{"formula": "Zr4Sn2CN", "sg": "P-3m1", "case": "(11-20) slab, 5.0 Å film", "xc": "DFT-LDA", "E_vac − E_F [eV]": 3.5}
{"formula": "Hf4VGa3 intermetallic", "sg": "I4/mcm", "xc": "r2SCAN meta-GGA", "DOS within ~0.4 eV of E_F [states/eV per atom]": 0.891}
{"formula": "Al2Se3 (aluminum selenide)", "sg": "P3m1", "case": "ultrathin sheet, 3 layers", "xc": "r2SCAN+D3(BJ)", "remark": "doubtful", "E_vac − E_F [eV]": 6.8}
{"formula": "ordered Cd0.4Zn0.6Te0.1S0.3Se0.6", "sg": "Pm", "xc": "r2SCAN meta-GGA", "mixing energy relative to Cd2Zn3S2Se3 and Cd2Zn3Te2Se3 in the R3m structure [meV atom⁻¹]": -8.158}
{"formula": "NaGeP", "sg": "P63mc", "xc": "r2SCAN meta-GGA", "lattice parameter along the a axis [angstrom]": 3.644, "unit-cell edge length c [angstrom]": 11.27}
{"formula": "UNi3Pt2 intermetallic", "sg": "Imm2", "xc": "r2SCAN meta-GGA", "ΔH_f [eV/atom]": -0.4}
{"formula": "MgSc4PtCu2", "sg": "R-3m", "case": "(10-10) surface, 6.7 Å film", "xc": "r2SCAN+D3(BJ)-ATM", "DOS within ~0.2 eV of E_F [states/eV per atom]": 0.824}
{"formula": "Ti2MoC2Si", "sg": "P3m1", "xc": "r2SCAN meta-GGA", "lattice parameter along the a axis [angstrom]": 3.059, "unit-cell edge length c [angstrom]": 17.68}
{"formula": "Ag3Zn2F8 (silver zinc fluoride)", "sg": "C2/m", "xc": "DFT (PBEsol)", "lowest optical-branch frequency at the BZ center (negative for an imaginary mode) [cm-1]": 29.65}
{"formula": "MgBi2O6 (magnesium bismuth oxide)", "sg": "P42/mnm", "case": "Zn_Bi, 1 in 8", "xc": "DFT (PBEsol)", "remark": "doubtful: the moment doesn't fit the electron count, so bands are partly filled on this k-mesh", "total spin magnetic moment of the cell [μ_B]": 2.805, "maximum local spin moment [μ_B]": 0.343}
{"formula": "MgCd2Se3 (magnesium cadmium selenide)", "sg": "Cm", "case": "P_Se (site 2 of 6), 1 in 12", "xc": "r2SCAN meta-GGA", "remark": "doubtful: the moment doesn't fit the electron count, so bands are partly filled on this k-mesh", "total spin magnetic moment of the cell [μ_B]": 0.778, "maximum local spin moment [μ_B]": 0.281}
{"formula": "CsPO3", "sg": "Pnma", "case": "V_Cs^{×}, 40-atom cell", "xc": "r2SCAN meta-GGA", "average outward displacement of the defect's nearest neighbors [angstrom]": 0.208, "largest displacement of a host atom [angstrom]": 0.396}
{"formula": "NiAgCu2 intermetallic", "sg": "I4/mmm", "case": "(100) slab, 5.6 Å film", "xc": "r2SCAN+rVV10", "remark": "doubtful", "DOS within ~0.2 eV of E_F [states/eV per atom]": 0.510}
{"formula": "Sn2WMo2S10 (tin tungsten molybdenum sulfide)", "sg": "Cm", "case": "ultrathin sheet, 2 layers", "xc": "HSE06+D3", "theoretical lowest direct band-gap energy E_dir [eV]": 0.953}
{"formula": "InCrO2 (indium chromium oxide)", "sg": "R-3m", "case": "(11-20) slab, 9.0 Å film", "xc": "PBEsol+DMFT", "maximum PM-phase persistent d-shell moment [μ_B]": 2.922, "largest instantaneous d-electron local moment [μ_B]": 3.068}
{"formula": "PdS", "sg": "P42/mmc", "case": "(101) surface, 12.1 Å film", "xc": "TASK", "electron affinity [eV]": 5.1}
{"formula": "ordered GaP0.2Sb0.8", "sg": "Imm2", "case": "(100) slab, 4.2 Å film", "xc": "HLE17", "VBM depth below vacuum [eV]": 6.1}
{"formula": "HoVO4", "sg": "I41/amd", "case": "(110) surface, 10.0 Å film", "xc": "HSE06 hybrid DFT", "net magnetization [μ_B/atom]": 0.7}
{"formula": "NpPd2Si2 (neptunium palladium silicide)", "sg": "I4/mmm", "case": "Ge_Si, 1 in 10", "xc": "DFT-LDA", "remark": "not the ground state; doubtful: it includes the strain energy of another functional's geometry", "substitution energy [eV]": 0.4}
{"formula": "In6Te2Se3S", "sg": "P3m1", "case": "Sn_In (site 6 of 6), 1 in 18", "xc": "PBE0", "remark": "doubtful: the k-mesh, or the interpolation on it, may be too coarse", "theoretical largest energy gap near the Fermi level [eV]": 0.967, "total spin magnetic moment of the cell [μ_B]": 1, "maximum local spin moment [μ_B]": 0.153}
{"formula": "Ba2GeBi2", "sg": "C2/m", "xc": "PET-OMAD-S+D3(BJ) (machine-learned potential)", "bulk modulus B_0 [GPa]": 33}
{"formula": "ZrIrP (zirconium iridium phosphide)", "sg": "P-62m", "case": "(10-10) slab, 22.1 Å film", "xc": "r2SCAN+SOC", "E_vac − E_F [eV]": 3.2}
{"formula": "ZrTa2C3 (zirconium tantalum carbide)", "sg": "I4/mmm", "case": "(001) slab, 6.8 Å film", "xc": "r2SCAN+rVV10", "remark": "doubtful", "DOS within ~0.2 eV of E_F [states/eV per atom]": 0.238}
{"formula": "Ra2AuO3 (radium gold oxide)", "case": "film with its surfaces parallel to the (001) planes, about 13 Å thick (on the ordered crystal's own axes), with Ba for the outermost Ra", "xc": "r2SCAN meta-GGA", "DOS within ~0.2 eV of E_F [states/eV per atom]": 0.069}
{"formula": "Au2Zn3 intermetallic", "sg": "P-3m1", "case": "(11-20) slab, 8.6 Å film", "xc": "r2SCAN+D3(BJ)", "remark": "doubtful", "DOS within ~0.2 eV of E_F [states/eV per atom]": 0.292}
{"formula": "BaSr2O3", "sg": "Immm", "case": "(100) surface, 7.4 Å film", "xc": "HISS", "VBM depth below vacuum [eV]": 4.1}
{"formula": "Ba2UCoS6", "sg": "Fm-3m", "case": "neutral Co vacancy, 40-atom cell, from the pure elements", "xc": "DFT (PBEsol)", "defect formation energy [eV]": 1.1}
{"formula": "Ni5Cu", "sg": "P4/mmm", "xc": "DFT-LDA", "net magnetization [μ_B/atom]": 0.4}
{"formula": "Hf2FeIr2CoGa2", "sg": "P-4m2", "case": "V_Co^{×}, 32-atom cell", "xc": "DFT (PBEsol)", "remark": "doubtful", "DOS within ~0.4 eV of E_F [states/eV per atom]": 0.342, "spin polarisation near the Fermi level [%]": 8.94, "total spin magnetic moment of the cell [μ_B]": 1.299}
{"formula": "Zr6RuIn intermetallic", "sg": "R-3", "case": "(10-10) slab, 7.0 Å film", "xc": "GAM", "E_vac − E_F [eV]": 3.6}
{"formula": "ordered Ga0.5Al0.5As0.25Sb0.75", "sg": "Pm", "case": "Te_As (next to 1 Al and 3 Ga), 1 in 4", "xc": "WC", "remark": "doubtful: it includes the strain energy of another functional's geometry", "substitution energy [eV]": 0.5}
{"formula": "MgBe2Te3 (magnesium beryllium telluride)", "sg": "Cc", "case": "Au_Be (site 1 of 2), 1 in 12", "xc": "PET-OMat-S (machine-learned potential)", "substitution energy [eV]": 0.8}